Simulation summary

formula & space group & method & remark & result \\
\hline
ordered Fe5Ga0.5Al2.5 & I422 & r²SCAN & - & distance between nearest iron atoms 2.33 Å; distance between the nearest gallium and aluminum atoms 2.33 Å; distance between the nearest iron and aluminum atoms 2.42 Å \\
Li4SnVO6 & C2 & r²SCAN+U & - & mean combined spin moment of each V atom and the polarization it induces 1 Bohr magnetons \\
Cs2TlMn2Cl7 & I4/mmm & HSE & - & calculated energy band gap 5.45 eV \\
Co3PtN & Pm-3m & r²SCAN & - & magnitude of m_s(Co) with SOC 1.68 Bohr magnetons; magnitude of m_s(Pt) with SOC 0.30 Bohr magnetons; total spin magnetization with SOC 5.53 μB per formula unit \\
CaMn4Si5O15 & P-1 & r²SCAN+U & - & hydrostatic pressure coefficient of the energy gap 2.3 meV/GPa; calculated band gap volume deformation potential -0.24 eV; calculated a_V (lowest direct gap) 0.19 eV; fractional change in magnetic moment per fractional change in volume 0.05; incompressibility K 107 GPa \\
CsLi2PuBr6 & R3 & r²SCAN+rVV10 & - & energy above the convex hull 61 meV atom⁻¹; cohesive energy of the solid 3.51 eV/atom; crystallographic density D_x 4.76 g/cc; energy of formation including the spin-orbit interaction -1.834 eV/atom \\
Mg7Pt2Au2 & Imm2 & r²SCAN & metallic, and in good metals electrons carry most of the heat & ratio of bulk to shear moduli (K/G) 2.56; speed of longitudinal sound waves 3.84 km s⁻¹; S-wave velocity V_S 1.95 km s⁻¹; average sound velocity 2.18 km s⁻¹; Debye characteristic temperature 247 K; κ_L,min 0.62 W m-1 K-1 \\
MnNi2CuN & P4/mmm & r²SCAN & - & average volume of manganese atoms by Bader partitioning 10.1 Å3; average volume of nickel atoms by Bader partitioning 11.0 Å3; average volume of copper atoms by Bader partitioning 13.5 Å3; average volume of nitrogen atoms by Bader partitioning 8.0 Å3 \\
Cs2AuF6 & C2/m & r²SCAN & - & DOS effective mass m_d* of the conduction band 15 m0; N_C (300 K) 1.5e+21 cm⁻³; energy of the next same-spin conduction band above the lowest conduction band 0.00 eV; density-of-states mass m_d* for holes 23 m0; VB effective density of states at 300 K 2.7e+21 cm⁻³; spacing between the uppermost valence band and the next one of like spin 1.27 eV \\
Pd3Au2Ga & Cmmm & r²SCAN & - & ρλ along the worst axis 25.1 ×10⁻¹⁶ Ω m² \\
La4CoZn3 & P4/mmm & r²SCAN & - & magnetic moment 0.14 Bohr magnetons per atom \\
NiPtGe2 & Pmc2_1 & r²SCAN & - & average volume of nickel atoms by Bader partitioning 11.9 Å3; average volume of platinum atoms by Bader partitioning 19.1 Å3; average volume of germanium atoms by Bader partitioning 14.2 Å3 \\
CrSn2F6 & P-1 & r²SCAN+U+rVV10 & - & per-atom electron population of the occupied Cr(3d) states 4.3; Cr 3d-band center vs. VBM (occupied states) -1.39 eV; per-atom electron population of the occupied Sn(5s) states 1.7; Sn 5s-band center vs. VBM (occupied states) -4.97 eV; per-atom electron population of the occupied Sn(5p) states 0.9; Sn 5p-band center vs. VBM (occupied states) -5.08 eV \\
Na2Co(PO4)F & P6_3/m & r²SCAN+U & - & magnetic moment 0.00 Bohr magnetons per atom \\
RhTeBr & P3m1 & r²SCAN + SOC & - & energy separation of the spin-split valence bands 130 meV; valence-band spin-splitting coefficient α 0.32 eV Å; spin-orbit-induced spin splitting in the conduction band 6 meV \\
CaC2O4 & C2/m & r²SCAN & - & shear modulus μ 14.1 GPa; elastic modulus 38.6 GPa; lateral contraction ratio ν 0.37; crystallographic density D_x 1.94 g/cc; incompressibility K 45.9 GPa; A^U 16 \\